Calculations on TiVMnFe [P4mm] with LDA (remark: doubtful: the average over energy may be far from the value at the Fermi level itself, and can even change the other way) yield a density of states within about 0.2 eV of the Fermi level of 0.310 states/eV per atom. With PBEsol, we obtain for CoAg2Cu [Pmm2] (under biaxial strain of +3% in the (001) plane, other dimensions fixed) a density of states within about 0.2 eV of the Fermi level of 1.036 states/eV per atom, a spin polarisation near the Fermi level of -71.58 %, a largest spin moment on one atom of 1.700 μB and a mean in-plane stress, positive in tension of 8.234 GPa. Calculations on Ba3ZrNb2O9 [P4/mmm] with SevenNet-l3i5 (machine-learned potential) yield a shear modulus (Hill average) of 76.67 GPa, a Young's modulus (Hill average) of 197.2 GPa, a Poisson's ratio (Hill average) of 0.286, a longitudinal speed of sound in a polycrystal of 6.390 km/s, a transverse speed of sound in a polycrystal of 3.497 km/s and an elastic Debye temperature of 473.8 K. Calculations on TaWMo [Fmm2] with PBEsol yield a density of states within about 0.2 eV of the Fermi level of 0.491 states/eV per atom and a mean Fermi velocity of 7.486 10⁵ m/s. With PBE, we obtain for MgZnO2 [Pmn21] ((001) biaxial strain, ε = +1.6%) a longest distance from Mg to its first shell of neighbours of 2.003 Å and a strain normal to the (001) plane of -1.661 %. Calculations on Zr5AsPTe4 [R3m] ((0001) biaxial strain, ε = +2%) with r²SCAN+rVV10 yield a density of states within about 0.4 eV of the Fermi level of 0.341 states/eV per atom. Calculations on Al3PAs2 [P3m1] with revPBE+D3(BJ) yield a formation energy of -0.43 eV per atom. Calculations on CoAg [P63/mmc] with LDA yield a density of states within about 0.2 eV of the Fermi level of 1.209 states/eV per atom, a mean Fermi velocity of 2.869 10⁵ m/s, a spin polarisation near the Fermi level of -74.67 % and a largest spin moment on one atom of 1.616 μB.